Calculated properties

Within r²SCAN, Sn_Ge at the 90° Shockley partial in Ge (Fd3̄m) (Burgers vector 1/6⟨112⟩, line along ⟨110⟩, glide plane (111), core structure: glide set, with the double-period reconstruction, one defect per 16.1 Å of line) (remark: this method missed its lab check in Si) is found to have a binding energy to the dislocation (positive = attractive) at a Fermi level 0.02 eV above the VBM of 0.36 eV and a binding energy to the dislocation (positive = attractive) at a Fermi level 0.24 eV above the VBM of 0.36 eV.
Interstitial W at the Frank partial of interstitial type in Si (Fd-3m) (Burgers vector 1/3⟨111⟩, line along ⟨110⟩, fault plane (111), core structure: 5/7 ring, with every atom fourfold, one defect per 15.4 Å of line) was studied in dielectric-dependent r2SCAN hybrid on r2SCAN geometries (remark: the same calculation in r2SCAN missed its lab check), where its dislocation binding energy of the defect with charge 0, positive if attractive equals 1.28 eV.
Interstitial Na at the Si core of the basal 30° Shockley partial in SiC (P63mc) (4H polytype, Burgers vector 1/3⟨1-100⟩, line along ⟨11-20⟩, glide plane (0001), core structure: glide set, with its core atoms paired along the line, one defect per 12.3 Å of line) was studied in HSE06 on r2SCAN geometries (remark: the same calculation in r2SCAN missed its lab check in Si), where its binding energy to the dislocation (positive = attractive) at a Fermi level 0.72 eV above the VBM equals 2.61 eV and its binding energy to the dislocation (positive = attractive) at a Fermi level 2.96 eV above the VBM equals 2.66 eV.